First-principles data

PET-MAD-S 1.6 (machine-learned potential) run on Ti2NbAl5 in Pmm2, neutral Nb-on-Al antisite defect (site 2 of 5), 32-atom cell, from the pure elements finished: E_form = 0.99 eV